Computed values

With HSEsol, we obtain for ordered In₀.₆Ga₀.₄Te in I4/mmm a density of states within about 0.2 eV of the Fermi level of 0.376 states/eV per atom.
Calculations on the (101̄0) IrBaO₃ surface in P6₃mc (slab thickness = 14.8 Å) with r²SCAN (remark: doubtful: the cells may differ in a second way, such as a distortion that only some of them made, so their differences needn't come from the stated change) yield a density of states within about 0.2 eV of the Fermi level of 0.476 states/eV per atom.
Calculations on a (112̄0) surface slab of SnPdSe₂ (thickness t ≈ 8 Å (ordered-cell indices), Ge substitution at the outermost Sn sites) with r²SCAN yield a density of states within about 0.2 eV of the Fermi level of 0.572 states/eV per atom.
With HSE12, we obtain for the (100) surface of Ti6CN2O3 in C2/m (12.8 Å film) a density of states within about 0.2 eV of the Fermi level of 0.323 states/eV per atom.
Calculations on Cu₂NiBa in R3̄m with PBEsol yield a density of states within about 0.2 eV of the Fermi level of 0.565 states/eV per atom, a mean Fermi velocity of 4.552 10⁵ m/s, a shear modulus (Hill average) of 24.30 GPa, a Young's modulus (Hill average) of 64.82 GPa, an elastic constant C11 of 151.7 GPa and an elastic constant C12 of 57.70 GPa.
With r²SCAN, we obtain for the (101̄0) GaNi₄Zr₂Sb surface in P3̄m1 (slab thickness = 10.7 Å) a density of states within about 0.2 eV of the Fermi level of 0.678 states/eV per atom.
With LDA, we obtain for Al₄NiSc₂Si₂ in I4/mmm a density of states within about 0.2 eV of the Fermi level of 0.364 states/eV per atom.
With HSE06, we obtain for the (101) surface of La2Cu2Ga in P4/mbm (5.2 Å film) (remark: doubtful) a density of states within about 0.2 eV of the Fermi level of 0.561 states/eV per atom.